First-principles data

Compound	Case	Method	Remark	Result
4-layer stack of H-MoTe2 in AbA CaC AbA BaB stacking	stacking order: bottom → top, anions: uppercase	LDA	not checked against measurements	electrostatic potential offset of layer 2 relative to layer 1 (averaged over each layer's atoms, layers labelled from the bottom) 75.1 mV; electrostatic potential offset of layer 3 relative to layer 2 (averaged over each layer's atoms, layers labelled from the bottom) -61.5 mV; electrostatic potential offset of layer 4 relative to layer 3 (averaged over each layer's atoms, layers labelled from the bottom) -15.6 mV
4-layer WSe2 slab with the stacking sequence AbA BcB AbA BcB	stacking order: bottom → top, anions: uppercase	r2SCAN+rVV10	not checked against measurements	electrostatic potential offset of layer 2 relative to layer 1 (averaged over each layer's atoms, layers labelled from the bottom) -38.4 mV; interlayer charge transfer (electrons moving from layer 1 up to layer 2) 1.35 ×10¹² cm⁻²; electrostatic potential offset of layer 3 relative to layer 2 (averaged over each layer's atoms, layers labelled from the bottom) 45.9 mV; interlayer charge transfer (electrons moving from layer 2 up to layer 3) -1.46 ×10¹² cm⁻²; electrostatic potential offset of layer 4 relative to layer 3 (averaged over each layer's atoms, layers labelled from the bottom) -53.2 mV; interlayer charge transfer (electrons moving from layer 3 up to layer 4) 1.49 ×10¹² cm⁻²